{"compound": "Sr4BeCdP2As2", "space_group": "Pm", "method": "PBEsol", "remark": "without LO-TO splitting", "maximum zone-center phonon frequency (no LO-TO splitting) [1/cm]": 627}
{"compound": "Mo-Nb-W compound MoNb2W3", "space_group": "P4/mmm", "method": "r²SCAN", "remark": "without LO-TO splitting", "maximum zone-center phonon frequency (no LO-TO splitting) [1/cm]": 263}
{"compound": "InGaPAs", "space_group": "P3m1", "method": "GFN1-xTB (tight binding)", "remark": "without LO-TO splitting", "maximum zone-center phonon frequency (no LO-TO splitting) [1/cm]": 378}
{"compound": "CsNa2BiF6 (cesium sodium bismuth fluoride)", "space_group": "R3", "method": "r²SCAN", "remark": "without LO-TO splitting", "maximum zone-center phonon frequency (no LO-TO splitting) [1/cm]": 417}
{"compound": "AlCl3 (aluminum chloride)", "space_group": "R-3", "system": "under 1.5 GPa", "method": "rVV10", "remark": "without LO-TO splitting", "maximum zone-center phonon frequency (no LO-TO splitting) [1/cm]": 427}
{"compound": "Ti-Sn compound Ti2Sn", "space_group": "I4/mmm", "method": "PBEsol", "remark": "without LO-TO splitting", "maximum zone-center phonon frequency (no LO-TO splitting) [1/cm]": 264}
{"compound": "PbMgC2O6", "space_group": "R-3", "system": "in the BaMgC2O6 lattice", "method": "HISS", "remark": "without LO-TO splitting", "maximum zone-center phonon frequency (no LO-TO splitting) [1/cm]": 1501}
{"compound": "Sn2TiS3Se3", "space_group": "P3m1", "method": "HSE06+D3(BJ)", "remark": "without LO-TO splitting", "maximum zone-center phonon frequency (no LO-TO splitting) [1/cm]": 360}
{"compound": "GaAlNSb", "space_group": "Pmc2_1", "method": "r²SCAN", "remark": "without LO-TO splitting", "maximum zone-center phonon frequency (no LO-TO splitting) [1/cm]": 727}
{"compound": "L12 Fe3Ga", "space_group": "Pm-3m", "method": "PET-OMat-S (machine-learned potential)", "remark": "without LO-TO splitting", "maximum zone-center phonon frequency (no LO-TO splitting) [1/cm]": 276}
{"compound": "CoPt3", "space_group": "C2/m", "system": "+3.6% biaxial strain in the (001) plane", "method": "HSE06", "remark": "without LO-TO splitting", "maximum zone-center phonon frequency (no LO-TO splitting) [1/cm]": 204}
{"compound": "AuGaTe2 (gold gallium telluride)", "space_group": "P1", "system": "ε_biax = +1% in the (001) plane, all other strains zero", "method": "rVV10", "remark": "without LO-TO splitting", "maximum zone-center phonon frequency (no LO-TO splitting) [1/cm]": 216}
{"compound": "TaCuSi2 (tantalum copper silicide)", "space_group": "P4/nmm", "method": "HSE06", "remark": "without LO-TO splitting", "maximum zone-center phonon frequency (no LO-TO splitting) [1/cm]": 386}
{"compound": "L12 VNi3", "space_group": "Pm-3m", "method": "PBEsol", "remark": "without LO-TO splitting", "maximum zone-center phonon frequency (no LO-TO splitting) [1/cm]": 278}
{"compound": "Mo2RuCu", "space_group": "Fm-3m", "method": "r²SCAN", "remark": "without LO-TO splitting", "maximum zone-center phonon frequency (no LO-TO splitting) [1/cm]": 183}
{"compound": "Ta-W-Mo compound Ta2WMo", "space_group": "Fm-3m", "method": "HSE06", "remark": "without LO-TO splitting", "maximum zone-center phonon frequency (no LO-TO splitting) [1/cm]": 227}
{"compound": "HgCd4STe4", "space_group": "R3m", "system": "on the lattice of HgZn4STe4", "method": "r²SCAN", "remark": "without LO-TO splitting", "maximum zone-center phonon frequency (no LO-TO splitting) [1/cm]": 316}
{"compound": "Sn3Se4 (tin selenide)", "space_group": "Pbam", "method": "PBEsol", "remark": "without LO-TO splitting", "maximum zone-center phonon frequency (no LO-TO splitting) [1/cm]": 199}
{"compound": "HfMo2O8 (hafnium molybdenum oxide)", "space_group": "P-3m1", "method": "rVV10", "remark": "doubtful: it relaxed to a cell whose proportions differ from the given one's by over 8%; without LO-TO splitting", "maximum zone-center phonon frequency (no LO-TO splitting) [1/cm]": 979}
{"compound": "MnSiO3", "space_group": "R-3", "system": "ε_biax = +1.6% in the (0001) plane, all other strains zero", "method": "r²SCAN", "remark": "without LO-TO splitting", "maximum zone-center phonon frequency (no LO-TO splitting) [1/cm]": 768}
{"compound": "Cs2SeI4", "space_group": "I4/mmm", "system": "+2.4% biaxial strain in the (001) plane, other dimensions held", "method": "r²SCAN", "remark": "without LO-TO splitting", "maximum zone-center phonon frequency (no LO-TO splitting) [1/cm]": 136}
{"compound": "LuAt3", "space_group": "Cmcm", "system": "on the lattice of LaAt3", "method": "r²SCAN+D3(BJ)", "remark": "without LO-TO splitting", "maximum zone-center phonon frequency (no LO-TO splitting) [1/cm]": 115}
{"compound": "Ba2TcH7 (barium technetium hydride)", "space_group": "Cm", "method": "HISS+SOC", "remark": "without LO-TO splitting", "maximum zone-center phonon frequency (no LO-TO splitting) [1/cm]": 1986}
{"compound": "CaZnRuSi2", "space_group": "I-4m2", "method": "MACE-MPA-0 (machine-learned potential)", "remark": "without LO-TO splitting", "maximum zone-center phonon frequency (no LO-TO splitting) [1/cm]": 356}
{"compound": "ScIn3Te6 (scandium indium telluride)", "space_group": "R3", "method": "PBEsol", "remark": "without LO-TO splitting", "maximum zone-center phonon frequency (no LO-TO splitting) [1/cm]": 206}
{"compound": "Sn8S3Se4Te", "space_group": "R3m", "method": "r²SCAN", "remark": "without LO-TO splitting", "maximum zone-center phonon frequency (no LO-TO splitting) [1/cm]": 219}
{"compound": "WSi3C4", "space_group": "Amm2", "system": "ε_biax = -4.5% in the (001) plane, all other strains zero", "method": "PBEsol", "remark": "without LO-TO splitting", "maximum zone-center phonon frequency (no LO-TO splitting) [1/cm]": 897}
{"compound": "Zn6TiO8 (zinc titanium oxide)", "space_group": "Fm-3m", "method": "PBEsol+U", "remark": "without LO-TO splitting", "maximum zone-center phonon frequency (no LO-TO splitting) [1/cm]": 614}
{"compound": "InAlPSb", "space_group": "Pmm2", "system": "under 1 GPa", "method": "PBEsol", "remark": "without LO-TO splitting", "maximum zone-center phonon frequency (no LO-TO splitting) [1/cm]": 378}
{"compound": "MgZn4SSe4", "space_group": "I-4m2", "system": "+2% axial strain in the [001] direction", "method": "r²SCAN", "remark": "without LO-TO splitting", "maximum zone-center phonon frequency (no LO-TO splitting) [1/cm]": 348}
{"compound": "D022 TaAl3", "system": "ε_biax = -1.5% in the (100) plane, all other strains zero", "method": "EAM (force field)", "remark": "without LO-TO splitting", "maximum zone-center phonon frequency (no LO-TO splitting) [1/cm]": 292}
{"compound": "KCd2InSe4", "space_group": "I-42m", "system": "+3% biaxial strain in the (001) plane", "method": "PBEsol", "remark": "doubtful: it relaxed to a cell whose proportions differ from the given one's by over 8%; without LO-TO splitting", "maximum zone-center phonon frequency (no LO-TO splitting) [1/cm]": 216}